{"formula": "Sm-substituted polar orthorhombic Hf0.5Zr0.5O2 with Sm on 6.25% of cation sites and 1.56% of the O sites vacant to compensate it", "case": "at zero stress, one Hf15Zr15Sm2O63 SQS realization, spatially uniform switching, roles of polar and spacer layers exchanged", "xc": "DFT-r2SCAN", "remark": "the same calculation in r2SCAN+rVV10 missed its lab check; real films switch at far lower fields", "intrinsic Ec from the steepest slope of the path (forward) [MV/cm]": 10.8, "Ec,int from the path's maximum slope, backward direction [MV/cm]": 7.3}
{"formula": "La-substituted polar orthorhombic Hf0.5Zr0.5O2 with La on 6.25% of cation sites and 1.56% of the O sites vacant to compensate it", "case": "(001) layer under equibiaxial strain of -3%, one Hf15Zr15La2O63 special quasi-random cell, domain-wall-free switching through Pbcm with oxygen displaced across the cation layers", "xc": "DFT-PBEsol", "remark": "the same calculation in r2SCAN+rVV10 missed its lab check; real films switch at far lower fields", "intrinsic Ec from the steepest slope of the path (forward) [MV/cm]": 19.2, "Ec,int from the path's maximum slope, backward direction [MV/cm]": 16.9}
{"formula": "Sc-substituted polar orthorhombic Hf0.5Zr0.5O2 with Sc on 6.25% of cation sites and 1.56% of the O sites vacant to compensate it", "case": "(001) layer under equibiaxial strain of -1%, one Hf15Zr15Sc2O63 special quasi-random cell, domain-wall-free switching through Pbcm with oxygen displaced across the cation layers", "xc": "DFT-r2SCAN", "remark": "the same calculation in r2SCAN+rVV10 missed its lab check; real films switch at far lower fields", "intrinsic Ec from the steepest slope of the path (forward) [MV/cm]": 18.0, "Ec,int from the path's maximum slope, backward direction [MV/cm]": 18.1}
{"formula": "cation-codoped polar orthorhombic HfO2 containing Lu (3.12% of cation sites) and Nb (3.12% of cation sites)", "case": "σ = 0, Hf30LuNbO64 SQS (one configuration), homogeneous P reversal through Pbcm, O anions traversing the metal planes", "xc": "DFT-r2SCAN", "remark": "the same calculation in r2SCAN+rVV10 missed its lab check; real films switch at far lower fields", "intrinsic Ec from the steepest slope of the path (forward) [MV/cm]": 19.1, "Ec,int from the path's maximum slope, backward direction [MV/cm]": 19.4}
{"formula": "polar orthorhombic (Pca21) Hf0.5Zr0.5O2", "case": "(001) layer under equibiaxial strain of -3%, one Hf16Zr16O64 special quasi-random cell, domain-wall-free switching through Pbcm with oxygen displaced across the cation layers", "xc": "DFT (LDA)", "remark": "the same calculation in r2SCAN+rVV10 missed its lab check; real films switch at far lower fields", "intrinsic Ec from the steepest slope of the path (forward) [MV/cm]": 20.3, "Ec,int from the path's maximum slope, backward direction [MV/cm]": 20.5}
{"formula": "cerium-doped Hf0.5Zr0.5O2 in the polar Pca2_1 phase, Ce on 6.25% of cation sites", "case": "(111) layer under equibiaxial strain of -1%, one Hf15Zr15Ce2O64 special quasi-random cell, domain-wall-free switching through Pbcm with oxygen displaced across the cation layers", "xc": "r2SCAN+rVV10", "remark": "this method missed its lab check; real films switch at far lower fields", "intrinsic Ec from the steepest slope of the path (forward) [MV/cm]": 15.2, "Ec,int from the path's maximum slope, backward direction [MV/cm]": 15.1}
{"formula": "polar orthorhombic (Pca21) ZrO2", "case": "(111) film, biaxial strain ε = 0%, uniform switching, oxygen passing through the cation planes via the Pbcm structure", "xc": "DFT (LDA)", "remark": "the same calculation in r2SCAN+rVV10 missed its lab check; real films switch at far lower fields", "intrinsic Ec from the steepest slope of the path (forward) [MV/cm]": 14.9, "Ec,int from the path's maximum slope, backward direction [MV/cm]": 14.9}
{"formula": "polar orthorhombic (Pca21) ZrO2 with La on 6.25% of the cation sites and compensating vacancies on 1.56% of the O sites, with the dopants filling adjacent cation planes in turn, normal to the polar phase's b axis", "case": "stress-free, Zr30La2O63 cell, uniform polarization reversal with the polar and spacer layers swapping roles", "xc": "DFT (LDA)", "remark": "the same calculation in r2SCAN+rVV10 missed its lab check; real films switch at far lower fields", "intrinsic Ec from the steepest slope of the path (forward) [MV/cm]": 8.9, "Ec,int from the path's maximum slope, backward direction [MV/cm]": 6.9}
{"formula": "Ca-substituted polar orthorhombic Hf0.5Zr0.5O2 with Ca on 3.12% of cation sites and 1.56% of the O sites vacant to compensate it", "case": "(001) layer under equibiaxial strain of -1%, one Zr16Hf15CaO63 special quasi-random cell, domain-wall-free switching through Pbcm with oxygen displaced across the cation layers", "xc": "DFT (LDA)", "remark": "the same calculation in r2SCAN+rVV10 missed its lab check; real films switch at far lower fields", "intrinsic Ec from the steepest slope of the path (forward) [MV/cm]": 19.5, "Ec,int from the path's maximum slope, backward direction [MV/cm]": 20.7}
{"formula": "ZrO2:(Ta,N) in the polar Pca2₁ phase, 12.5% cation-site Ta and 6.25% anion-site N", "case": "fully relaxed, one Zr28Ta4O60N4 SQS, uniform switching through the tetragonal P4_2/nmc structure", "xc": "DFT-r2SCAN", "remark": "the same calculation in r2SCAN+rVV10 missed its lab check; real films switch at far lower fields", "intrinsic Ec from the steepest slope of the path (forward) [MV/cm]": 7.3, "Ec,int from the path's maximum slope, backward direction [MV/cm]": 11.7}
{"formula": "Pb-substituted polar orthorhombic Hf0.5Zr0.5O2 with Pb on 9.38% of cation sites and 4.69% of the O sites vacant to compensate it", "case": "σ = 0, Zr15Hf14Pb3O61 SQS (one configuration), homogeneous P reversal through Pbcm, O anions traversing the metal planes", "xc": "DFT-r2SCAN", "remark": "the same calculation in r2SCAN+rVV10 missed its lab check; real films switch at far lower fields", "intrinsic Ec from the steepest slope of the path (forward) [MV/cm]": 14.9, "Ec,int from the path's maximum slope, backward direction [MV/cm]": 15.6}
{"formula": "polar orthorhombic HfO2 whose cation sites are 6.25% Gd and 3.12% Ti, with 1.56% of the O sites vacant to compensate", "case": "at zero stress, one Hf29Gd2TiO63 SQS realization, spatially uniform switching, roles of polar and spacer layers exchanged", "xc": "DFT-r2SCAN", "remark": "the same calculation in r2SCAN+rVV10 missed its lab check; another path to the same state is lower; real films switch at far lower fields", "intrinsic Ec from the steepest slope of the path (forward) [MV/cm]": 11.3, "Ec,int from the path's maximum slope, backward direction [MV/cm]": 11.1}
{"formula": "germanium-doped ZrO2 in the polar Pca2_1 phase, Ge on 6.25% of cation sites", "case": "(111) film, +2% biaxial strain, Zr30Ge2O64 SQS cell, homogeneous polarization switching with polar and spacer layers interchanged", "xc": "r2SCAN+rVV10", "remark": "this method missed its lab check; the polar phase is strongly distorted; real films switch at far lower fields", "intrinsic Ec from the steepest slope of the path (forward) [MV/cm]": 3.7, "Ec,int from the path's maximum slope, backward direction [MV/cm]": 3.7}
{"formula": "wurtzite Al0.67Sc0.33N containing 16.7 at.% gallium relative to total cations", "case": "(0001) epitaxial film, biaxial strain of +2%, alloy modelled by one Al24Sc16Ga8N48 SQS, spatially uniform P reversal passing through hexagonal BN-like layers", "xc": "DFT (LDA)", "remark": "the same calculation in r2SCAN+rVV10 missed its lab check; real films switch at far lower fields", "intrinsic Ec from the steepest slope of the path (forward) [MV/cm]": 13.5, "Ec,int from the path's maximum slope, backward direction [MV/cm]": 13.2}
{"formula": "wurtzite GaN containing 8.33 at.% yttrium relative to total cations", "case": "(0001) epitaxial film, biaxial strain of 0%, alloy modelled by one Ga44Y4N48 SQS, spatially uniform P reversal passing through hexagonal BN-like layers", "xc": "DFT (LDA)", "remark": "the same calculation in r2SCAN+rVV10 missed its lab check; real films switch at far lower fields", "intrinsic Ec from the steepest slope of the path (forward) [MV/cm]": 41.6, "Ec,int from the path's maximum slope, backward direction [MV/cm]": 41.7}
{"formula": "wurtzite Al0.67Sc0.33N with P on 8.33% of the anion sites", "case": "stress-free, one quasi-random Al32Sc16P4N44 cell, uniform polarization reversal through the layered hexagonal structure", "xc": "DFT-PBEsol", "remark": "the same calculation in r2SCAN+rVV10 missed its lab check; real films switch at far lower fields", "intrinsic Ec from the steepest slope of the path (forward) [MV/cm]": 18.3, "Ec,int from the path's maximum slope, backward direction [MV/cm]": 17.7}
{"formula": "polar orthorhombic (Pca21) ZrO2 with La on 12.5% of the cation sites and compensating vacancies on 3.12% of the O sites, with the dopants filling adjacent cation planes in turn, normal to the polar phase's a axis", "case": "stress-free, Zr28La4O62 cell, uniform polarization reversal with oxygen crossing the cation planes, through Pbcm", "xc": "r2SCAN+rVV10", "remark": "this method missed its lab check; a more distorted form of the stress-free polar phase is lower; includes an atom's hop to another site; real films switch at far lower fields", "intrinsic Ec from the steepest slope of the path (forward) [MV/cm]": 18.9, "Ec,int from the path's maximum slope, backward direction [MV/cm]": 13.3}
{"formula": "polar o-phase HfO2 with Zr replacing 50% of the cations plane by plane, in adjacent cation planes normal to its a axis", "case": "stress: 0, cell: Hf16Zr16O64, polarization switching: homogeneous, path: via tetragonal", "xc": "DFT (LDA)", "remark": "the same calculation in r2SCAN+rVV10 missed its lab check; real films switch at far lower fields", "intrinsic Ec from the steepest slope of the path (forward) [MV/cm]": 14.7, "Ec,int from the path's maximum slope, backward direction [MV/cm]": 14.7}
{"formula": "polar orthorhombic (Pca21) Hf0.5Zr0.5O2 with Gd on 6.25% of the cation sites, Ce on 3.12% of the cation sites and compensating vacancies on 1.56% of the O sites", "case": "stress-free, one quasi-random Zr15Hf14Gd2CeO63 cell, uniform polarization reversal with the polar and spacer layers swapping roles", "xc": "DFT-PBEsol", "remark": "the same calculation in r2SCAN+rVV10 missed its lab check; real films switch at far lower fields", "intrinsic Ec from the steepest slope of the path (forward) [MV/cm]": 9.9, "Ec,int from the path's maximum slope, backward direction [MV/cm]": 6.4}
{"formula": "wurtzite AlN with 8.33% Zn and 8.33% Si on the cation sublattice", "case": "(0001) epitaxial film, biaxial strain of +3%, alloy modelled by one Al40Zn4Si4N48 SQS, spatially uniform P reversal passing through hexagonal BN-like layers", "xc": "DFT-r2SCAN", "remark": "the same calculation in r2SCAN+rVV10 missed its lab check; real films switch at far lower fields", "intrinsic Ec from the steepest slope of the path (forward) [MV/cm]": 27.1, "Ec,int from the path's maximum slope, backward direction [MV/cm]": 27.7}
{"formula": "wurtzite Al0.75Sc0.25N containing 8.33 at.% yttrium relative to total cations", "case": "(0001) epitaxial film, biaxial strain of +3%, alloy modelled by one Al32Sc12Y4N48 SQS, spatially uniform P reversal passing through hexagonal BN-like layers", "xc": "DFT-PBEsol", "remark": "the same calculation in r2SCAN+rVV10 missed its lab check; real films switch at far lower fields", "intrinsic Ec from the steepest slope of the path (forward) [MV/cm]": 9.9, "Ec,int from the path's maximum slope, backward direction [MV/cm]": 8.7}
{"formula": "Cd-substituted polar orthorhombic HfO2 with Cd on 3.12% of cation sites and 1.56% of the O sites vacant to compensate it", "case": "at zero stress, one Hf31CdO63 SQS realization, spatially uniform switching, roles of polar and spacer layers exchanged", "xc": "DFT-PBEsol", "remark": "the same calculation in r2SCAN+rVV10 missed its lab check; another path to the same state is lower; real films switch at far lower fields", "intrinsic Ec from the steepest slope of the path (forward) [MV/cm]": 17.6, "Ec,int from the path's maximum slope, backward direction [MV/cm]": 15.6}
{"formula": "polar orthorhombic (Pca21) HfO2 with Sr on 3.12% of the cation sites and compensating vacancies on 1.56% of the O sites", "case": "(001) film at -3% biaxial strain, one quasi-random Hf31SrO63 cell, uniform polarization reversal with the polar and spacer layers swapping roles", "xc": "r2SCAN+rVV10", "remark": "this method missed its lab check; real films switch at far lower fields", "intrinsic Ec from the steepest slope of the path (forward) [MV/cm]": 16.9, "Ec,int from the path's maximum slope, backward direction [MV/cm]": 15.6}
{"formula": "polar orthorhombic (Pca21) HfO2 with La on 3.12% of the cation sites and F on 1.56% of the anion sites", "case": "stress-free, one quasi-random Hf31LaO63F cell, uniform polarization reversal with the polar and spacer layers swapping roles", "xc": "DFT-r2SCAN", "remark": "the same calculation in r2SCAN+rVV10 missed its lab check; real films switch at far lower fields", "intrinsic Ec from the steepest slope of the path (forward) [MV/cm]": 16.9, "Ec,int from the path's maximum slope, backward direction [MV/cm]": 15.3}